First-principles data

Crystal; Space group; System; Theory; Remark; Result; expt.
FeHf₄Pt; P4/mcc; (101) slab, film 8.3 angstroms in thickness; r²SCAN; -; "mean nearest-neighbour distance 2.563 Å; film thickness measured between the outermost atomic centers 6.876 Å; minimum interatomic distance 2.475 Å"; -
Ag₂AlBO₄; I4̄; -; HSE; -; V/N 10.9 Å3/atom; -
Ag₆Au₂Mn; C2/m; (100) slab, film 11.7 angstroms in thickness; GGA-PBEsol; -; magnetic moment 0.46 μB per atom; -
YPt2Zn; P4/mmm; neutral Y vacancy, 32-atom cell, from the pure elements; GGA-PBEsol; -; ΔEf 4.02 eV; -
Co2Pt; -; (110) film, about 7 Å thick ({100} on the underlying cubic axes); PBEsol+DMFT; -; "largest screened d-shell local moment in the paramagnetic phase 1.373 Bohr magnetons; highest instantaneous on-site magnetic moment of the d electrons 1.815 Bohr magnetons; quasiparticle mass enhancement 1/Z 3.042"; -
Cu₅Pt₂Rh; I4/mmm; -; HSE; -; DOS within ~0.4 eV of EF 0.559 states/eV per atom; -
In₃Se₄; R3̄m; copper on the indium site (6-fold site), 1 out of 12; HSE; doubtful; DOS within ~0.4 eV of EF 0.109 states/eV per atom; -
W2C; Pbcn; -; GGA-PBEsol; -; DOS within ~0.4 eV of EF 0.476 states/eV per atom; -
IrLa₂Mg₄Rh; Amm2; (010) slab, film 6.2 angstroms in thickness; PET-OMAD-S (machine-learned potential); -; specific surface energy 0.98 J m-2; -
Ir8Cu; I4/mmm; (100) surface, 4.0 Å film; r²SCAN; -; specific surface energy 2.98 J m-2; -
Bi₂CaMn₂; P2₁/m; (010) slab, film 6.1 angstroms in thickness; r²SCAN; not the ground state; magnetic moment 1.55 μB per atom; -
WMoGe2Si2; Amm2; neutral Mo vacancy, 36-atom cell, from the pure elements; MS1; doubtful: it includes the strain energy of another functional's geometry; ΔEf 2.86 eV; -
chalcopyrite AgInS₂; I4̄2d; titanium on the indium site, 1 out of 10; r²SCAN50; doubtful; theoretical largest gap near EF 4.315 eV; undoped AgInS2 (chalcopyrite, I-42d): band gap = 1.9 eV (298 K, low-temperature form)
Hf₃Mn₂Pd; P4/mmm; (101) slab, film 9.0 angstroms in thickness; GGA-PBEsol; -; "DOS within ~0.2 eV of EF 0.832 states/eV per atom; spin polarization near the Fermi level -24.42 %; maximum local spin moment 3.645 Bohr magnetons"; -
Ba₄ClSbTe₂; I4/mmm; -; MACE-MPA-0 (machine-learned potential); -; "Voigt–Reuss–Hill shear modulus 16.05 GPa; Young's modulus (Voigt–Reuss–Hill average) 39.74 GPa; c11 65.79 GPa; c12 7.02 GPa; c13 6.96 GPa; c33 54.80 GPa"; -
ZnSiO3; Pnc2; Mg substituting for Zn, 1 in 8; HSE; -; "theoretical largest gap near EF 4.915 eV; theoretical HOMO-LUMO gap 4.915 eV"; -
CuGdO₂; P6₃/mmc; europium on the gadolinium site, 1 out of 8; HSE; -; "theoretical HOMO-LUMO gap 2.153 eV; M_tot per cell 55 Bohr magnetons; maximum local spin moment 6.838 Bohr magnetons"; -
AuFeGa₂Rh₄; P4/mmm; neutral antisite iron on the gallium sublattice (next to 4 Fe and 8 Rh), 32-atom simulation cell; PBEsol+DMFT; -; "largest screened d-shell local moment in the paramagnetic phase 2.852 Bohr magnetons; highest instantaneous on-site magnetic moment of the d electrons 3.018 Bohr magnetons"; -
AlInSb₂; P4̄m2; (100) slab, film 15.7 angstroms in thickness; GGA-PBEsol; -; valence band maximum below the vacuum level 4.62 eV; -
AlBaBiO₆Pb; F4̄3m; -; SevenNet-l3i5 (machine-learned potential); -; formation energy per atom -1.79 eV atom⁻¹; -
LaMg₃; P6₃/mmc; (0001) slab, film 7.9 angstroms in thickness; r²SCAN; -; specific surface energy 0.77 J m-2; -
CrKLiO₄; I4̄; -; HSE; -; "theoretical lowest direct band-gap energy E_dir 4.742 eV; mh* (harmonic average over directions) 5.568 m_e"; -
Pt2GaSi; P21/m; (001) surface, 6.2 Å film; GGA-PBEsol; -; specific surface energy 1.43 J m-2; -
CaO₃Si; Cmcm; -; mBEEF; -; effective mass of electrons 0.73 m_e; -